ThPb3 (Pm-3m)
functional: PBEsol with the coupling to phonons, with spin-orbit coupling
electronic specific heat coefficient γ including spin-orbit coupling: 16.26 mJ/(mol K²)